We ran r2SCAN+rVV10 on Rh2TlSbO6 [#176] and found that its formation energy is -1.16 eV per atom.

We ran DFT (PBE) on Rb2AgCuF6 [Fm-3m] and found that its formation energy is -1.98 eV per atom.

We ran DFT (PBEsol) on the titanium iron nitride Ti3Fe3N [#227] and found that its formation energy is -0.80 eV per atom.

When C3N [#12] is calculated with r2SCAN+rVV10, the formation energy is 0.21 eV per atom.

We ran r2SCAN+U+rVV10 on the nickel vanadium bromide NiVBr6 [#148] and found that its formation energy is -0.64 eV per atom.

We ran r2SCAN+rVV10 on the erbium gold antimonide ErAuSb [#216] and found that its formation energy is -0.77 eV per atom.

We ran r2SCAN+U on ThMnCoSrO6 [#2] and found that its formation energy is -2.78 eV per atom.

When MnSbSe2I [C2/m] is calculated with DFT (PBE), the formation energy is -0.35 eV per atom.

When PdRb2I2Br4 [#139] is calculated with r2SCAN+rVV10, the formation energy is -1.06 eV per atom.

We ran hybrid DFT (HSE06) on the magnesium hydride MgH2 [#141] and found that its formation energy is -0.19 eV per atom. As measured, MgH2 (tetragonal, P42/mnm) has a formation enthalpy of -18.6 kcal/mol.

We ran DFT (PBE) on Mn2SeS [R-3m] and found that its formation energy is -0.44 eV per atom.

When FrBa2BiAt2 [P-3m1] is calculated with r2SCAN+rVV10, the formation energy is -1.49 eV per atom.

When LiSbO3 [#52] is calculated with hybrid DFT (HSE06), the formation energy is -1.71 eV per atom.

We ran r2SCAN+U on the rubidium lithium iron fluoride Rb2LiFeF6 [#123] and found that its formation energy is -2.90 eV per atom.

We ran DFT (r2SCAN) on AlCu2BSe4 [#82] and found that its formation energy is -0.46 eV per atom.

When the iron niobium chloride FeNbCl6 [#5] is calculated with r2SCAN+U, the formation energy is -1.38 eV per atom.